{"compound": "non-crystalline In–Ga–Zn oxide with [In]:[Ga]:[Zn] = 2:1:3", "system": "O atom (bonded to 2 In and 1 Zn; 2.86 Å from the defect) at interstitial H (charge -1; as H on metal; nearest metals Zn at 1.6 Å, Zn at 1.7 Å, Zn at 2.8 Å, Zn at 2.8 Å and Ga at 3.0 Å)", "method": "LAK on r2SCAN geometries", "remark": "such values missed their lab check; a learned potential made the glass; usually not the lowest form at this charge", "¹⁷O quadrupolar coupling constant C_Q [MHz]": 3.89}
{"compound": "reaction SiCl2F2* → SiCl2F* + F* on Ru/Si-terminated CsCl-type RuSi(110) precovered with 12.3 F per nm²", "system": "surface cell area 0.97 nm²", "method": "harmonic transition-state theory on RPBE//rev-vdW-DF2", "remark": "the layer has a lower arrangement that the search missed; the surface itself rearranges; counts from the reactant's rearranged layer; may include a further rebuilding of the surface; only an estimate, as no saddle converged", "log10 of the reactive sticking coefficient at 300 °C, neglecting site blocking by the layer": -37.6}
{"compound": "Zn2SiO4 with an amorphous structure", "system": "reaction Si-O + H2 → Si-H + H-O of one molecule with one Si-O bond, one reaction site chosen for a low transition state: 1.62 Å bond, attacked Si 4-fold coordinated by O, leaving O linked to 1 Si and 2 Zn, making angles of 120° and 141° with the bond", "method": "r2SCAN on r2SCAN+rVV10 geometries", "remark": "barely checked against measurements; a learned potential made the glass; other bonds change too; probably about 0.2 eV too low, to judge by coupled cluster on molecules; the search is unsure in glasses with a metal; reducing the cations instead may be far more favourable; the attacked bond doesn't fully break", "TS energy (relative to the isolated molecule and bare glass) [eV]": 1.53, "E_act with respect to the molecule's most favorable state next to the bond [eV]": 1.00}
{"compound": "bixbyite In2O3(111), hydroxylated, bridging OH at 3.4 per nm²", "system": "etch step *In + *OH + HF(g) + HF(g) → *In-F + HF(g) + H2O(g) (HF turning OH into H2O, with a second HF as the proton's relay), 1.78 nm² surface cell", "method": "r2SCAN+rVV10", "remark": "not checked against measurements; a barrierless path may exist; a higher saddle may lie on the way; includes a rearrangement after desorption; the saddle covers only a later part of the step; the saddle may be that of another motion", "overall energy barrier (largest increase from any state to a subsequent one, including desorption) [eV]": 2.05}
{"compound": "bare W(110)", "system": "O atom (bonded to C, and to W of the surface) of intact adsorbed benzaldehyde, coverage 0.88 per nm²", "method": "r2SCAN ΔSCF on r2SCAN+rVV10 geometries", "remark": "not checked against measurements", "core-level O 1s binding-energy shift (relative to O bonded to C in gaseous benzaldehyde, after adding the adsorbate-free surface's work function) [eV]": -1.45, "initial-state part of the O 1s shift (relative to O bonded to C in gaseous benzaldehyde, after adding the adsorbate-free surface's work function) [eV]": 1.61, "final-state (screening) part of the O 1s shift (relative to O bonded to C in gaseous benzaldehyde, after adding the adsorbate-free surface's work function) [eV]": -3.06}
{"compound": "C2H6 adsorbed on fluorinated anatase TiO2(101), with 5.2 terminal F and 5.2 bridging F per nm²", "system": "coverage 0.86 per nm², intact", "method": "HSE06-D3//r2SCAN+rVV10", "remark": "not checked against measurements", "ΔE_ads (negative means binding) [eV]": -0.24}
{"compound": "intermediate in the aqueous oxidation of the Si-H bond of Si(SiH3)2(OH)-H (a cluster model of silicon) by H2O2 with HF", "system": "3 further explicit waters, etchant at 1 mol/L, its parts already together, multistep oxidation; at this point: adduct", "method": "B3LYP-D4/C-PCM", "Si–H distance to the leaving group [Å]": 1.491}
{"compound": "pseudomorphic Si0.5Ge0.5/Si(001)", "system": "Ge atom (bonded to 3 Si at 2.40 to 2.54 Å; 2.1 Å from the defect's centre; 2.1 Å into the Si0.5Ge0.5 from the interface) at a Si vacancy (charge 0; 0.7 Å into the Si0.5Ge0.5 from the interface) in a stack", "method": "r2SCAN ΔSCF on HSE06 geometries", "remark": "atoms' shifts narrowly missed their lab check; one small model of the interface", "Ge 2p CLS vs. the same atom with the defect absent [eV]": -0.26}
{"compound": "reaction Sc(Me-amd)3* → Sc(CH3NC(CH3)NCH2)(Me-amd)2* + H* on Al/Sc-terminated Al3Sc(111) precovered with 3.4 C2H5 per nm²", "system": "2.03 nm² cell, Me-amd: N,N'-dimethylacetamidinate", "method": "r2SCAN+rVV10//rev-vdW-DF2", "remark": "the same calculation in rev-vdW-DF2 missed its lab check on clean surfaces' barriers", "forward activation barrier from the adsorbed reactant [eV]": 1.07, "energy of the activated complex relative to the reactant in the gas phase [eV]": -0.36, "transition-state destabilisation relative to the clean surface, both energies referenced to the gas (positive = less stable) [eV]": 1.35}
{"compound": "sapphire (Al2O3)", "system": "Mn-for-Al substitution, charge 0, spin 2, about C1 symmetry, nucleus: O with 3 Al at 1.88 to 2.01 Å and 1 Mn at 1.95 Å, 1.95 Å from the atom with the most spin", "method": "r2SCAN on HSE06 geometries", "remark": "in a test radical the isotropic part was over 25% off the all-electron value", "isotropic part of the ¹⁷O hyperfine tensor [MHz]": 0.47, "anisotropic ¹⁷O hyperfine coupling constant b (A∥ = a + 2b) [MHz]": 1.71}
{"compound": "RhSi", "space_group": "Pnma, no. 62", "system": "vacancy-mediated migration of Ga, Si-substitutional, in a pair with V_Si, axes chosen so that c > a > b, rich limits at Δμi = 0 or zero vacancy formation energy, whichever is reached first, without other compounds", "method": "RPBE on r2SCAN geometries", "remark": "the same calculation in r2SCAN missed its lab check; diffusion in real samples may be far faster", "activation energy of diffusion with equilibrium vacancies, Rh-rich [eV]": 1.97, "activation energy of diffusion with equilibrium vacancies, Si-rich [eV]": 3.55}
{"compound": "amorphous In-Ga oxide (In:Ga = 1:2)", "system": "Ga atom (bonded to 4 O; 3.66 Å from the defect) at an O vacancy holding one H (charge -1; as H on metal; the missing O was bonded to 1 In and 2 Ga; nearest metals Ga at 1.7 Å, Ga at 1.9 Å, In at 2.2 Å, In at 3.2 Å and Ga at 3.5 Å)", "method": "HSE06 on r2SCAN geometries", "remark": "such values missed their lab check; a learned potential made the glass; the structure isn't a minimum in HSE06; metals trap two of the electrons, and in HSE06 such forms are almost never as stable as charge +1", "C_Q(⁷¹Ga) [MHz]": -10.2}